Simulation summary

revPBE+SOC predicts that B2 CoGa has a density of electronic states g(E) within roughly 0.2 eV on either side of the Fermi level of 0.606 states/eV per atom and an average band velocity magnitude at E<sub>F</sub> of 2.530 10⁵ m/s.